When C₂H₃Cl₃GaN (Pnma, No. 62) is calculated with r²SCAN+rVV10, the Vzz(Ga) is 4.93 ×10²¹ V/m², the Ga-site field-gradient asymmetry parameter is 0.03, the modulus of the gallium nuclear quadrupole coupling e²Qq/h is 20.4 MHz, the highest pure quadrupole resonance frequency of gallium is 10.2 MHz, the Vzz(N) is -2.81 ×10²¹ V/m² and the N-site field-gradient asymmetry parameter is 0.00.
We ran r²SCAN+U+rVV10 on MnHfF6 (C2/m) and found that its average volume per atom is 14 Å^3/atom.
We ran r2SCAN meta-GGA on AlB2-type CaGa₂ and found that its ħω_p (intraband, unscreened) is 4.50 eV, its lowest bare plasma energy over all polarisations is 4.34 eV, its lowest plasmon frequency is 13.06 eV, its αs (opaque sample) is 50 %, its luminous transmittance of a 10 nm thick film is 29 % and its energy width ΔE of the hyperbolic window is 0.00 eV.
We ran HSE06 hybrid DFT on Sr₆CaZr(BO₃)₆ (R3̄, No. 148) and found that its calculated bandgap energy is 6.1 eV.
When Sr₅Mg₂Sb₅F (Cmcm, No. 63) is calculated with r²SCAN+rVV10, the partial DOS of Sr 4d states at EF per eV and Sr atom is 0.031, the partial DOS of Sb 5s states at EF per eV and Sb atom is 0.004, the partial DOS of Sb 5p states at EF per eV and Sb atom is 0.074 and the partial DOS of F 2p states at EF per eV and F atom is 0.00.
When MoFe₂Pt (I4̄m2, No. 119) is calculated with r2SCAN meta-GGA, the g(EF) is 0.66 per eV per atom.
We ran r2SCAN meta-GGA on La₄Co₂Zn₃ (P2/m, No. 10) and found that its net magnetization is 0.0 μB per atom.
We ran r2SCAN meta-GGA on LiCuGa₂Se₄ (I4̄2m, No. 121) and found that its r²SCAN energy gap without spin-orbit interaction is 0.89 eV.
We ran r²SCAN+rVV10 on ScCl (R3̄m, No. 166) and found that its modulus of the chlorine nuclear quadrupole coupling e²Qq/h is 1.43 MHz and its highest pure quadrupole resonance frequency of chlorine is 0.713 MHz.
We ran r2SCAN meta-GGA on SrMg₆Cu₂ (P4/mmm, No. 123) and found that its real permittivity ε′ at 633 nm is -20 and its ε2 at 633 nm is 12.
We ran r²SCAN+rVV10 shifted to the HSE06 gap on C2H6O6P2Pu (P21/c) and found that its index of refraction along a at a wavelength of 589 nm is 1.66, its refractive index along c* at a wavelength of 589 nm is 1.71 and its index of refraction for b-polarized light (589 nm) is 1.71.
When Zr4Mn7Ge6 (Im-3m) is calculated with r2SCAN meta-GGA, the Js is 0.59 T and the electron spin polarisation at εF is 16 %.
When Sc₂ZrIr (Pnma, No. 62) is calculated with r2SCAN meta-GGA, the energy width ΔE of the hyperbolic window is 0.00 eV and the avg. Im ε_inter for λ from 800 to 2500 nm is 35.
When Re₂Al (I4/mmm, No. 139) is calculated with r2SCAN meta-GGA, the DOS at the Fermi level (SOC included) is 0.47 per eV per atom.
When Ir5PtAl6 (Cmmm) is calculated with r2SCAN meta-GGA, the ħω_p (intraband, unscreened) is 5.60 eV, the lowest bare plasma energy over all polarisations is 4.30 eV, the lowest plasmon frequency is 20.91 eV, the Q_LSP (−ε′/ε″) at 633 nm is 0.17, the αs (opaque sample) is 43 % and the luminous transmittance of a 10 nm thick film is 40 %.
We ran r2SCAN meta-GGA on UCuPO (P4/nmm, No. 129) and found that its CBM effective mass is 1.40 m_e.
When La₂AgAu₃ (Fmmm, No. 69) is calculated with r2SCAN meta-GGA, the mean atoms-in-molecules (AIM) basin volume for La is 22.1 Å3, the mean atoms-in-molecules (AIM) basin volume for Ag is 22.5 Å3 and the mean atoms-in-molecules (AIM) basin volume for Au is 26.5 Å3.
We ran HSE06 hybrid DFT on Sr₂SnAs₂ (P4/mbm, No. 127) and found that its calculated E_gap with SO coupling is 0.00 eV.
We ran r2SCAN meta-GGA on Cs2CeW3O12 (R-3m) and found that its Cs 5p PDOS per atom integrated over occupied states is 6.0, its normalized first moment of the occupied Cs 5p projected density of states about the VBM is -6.64 eV, its Ce 5d PDOS per atom integrated over occupied states is 1.4, its normalized first moment of the occupied Ce 5d projected density of states about the VBM is -2.76 eV, its Ce 4f PDOS per atom integrated over occupied states is 0.9 and its normalized first moment of the occupied Ce 4f projected density of states about the VBM is -1.27 eV.
When La₄CoCu₂ (C2/m, No. 12) is calculated with r2SCAN meta-GGA, the site-projected magnetic moment of Co is 0.16 μ_B.
When Fr₃WF₈ (I4̄2m, No. 121) is calculated with r²SCAN+U, the calculated bandgap energy is 3.5 eV.
We ran r2SCAN meta-GGA on Cr₂FeIr (Immm, No. 71) and found that its ħω_p (intraband, unscreened) is 3.89 eV, its lowest bare plasma energy over all polarisations is 2.61 eV, its lowest plasmon frequency is 12.17 eV, its αs (opaque sample) is 38 %, its luminous transmittance of a 10 nm thick film is 13 % and its energy width ΔE of the hyperbolic window is 0.00 eV.
When Li₂LaTcN₄ (Pmn2₁, No. 31) is calculated with r2SCAN meta-GGA, the energy above the hull (EAH) is 0.0 meV per atom, the cohesive energy (E_coh) is 4.92 eV atom⁻¹ and the ρ_calc is 4.93 g/cc.
We ran r²SCAN+rVV10 on La₂PdAgSb₄ (P4̄m2, No. 115) and found that its real permittivity ε′ at 633 nm is 4.9 and its ε2 at 633 nm is 11.